{"compound": "regular Hf atom (as a self-trapping site) near the interface of amorphous HfO2 on amorphous In3GaZn2O8", "system": "z = 2.4 Å into a-HfO2 (z = 0 at interface 1), bonding neighbors: 6 O", "method": "DFT-r2SCAN", "remark": "one site in one model; one charge is only metastable; the glass itself may hold the carrier; includes a wider rearrangement of the stack; involves a charge at which the stack's own anions bond to each other; not converged with the cell's size; the same calculation in HSE06 missed its lab check", "transition level above valence band of amorphous In3GaZn2O8 (+2/0) [eV]": -0.47}